DFT results

GGA-PBEsol gives the band of the Si-O stretch of OH bonded to Hf and Si (one mode per cell) at the reacting site after the step O-HfCl3* + iPrOH → O-HfCl2(OiPr)* + HCl (earlier: HfCl4 binds at O-H and loses Cl as HCl) on (101) surface of α-cristobalite SiO2 with 4.9 Q³ silanols/nm² (1.6 nm² surface cell) (remark: not checked against measurements; another conformer than in r2SCAN+rVV10; the product may have lower forms) an IR intensity per cell with the field normal to the surface of 51 km/mol.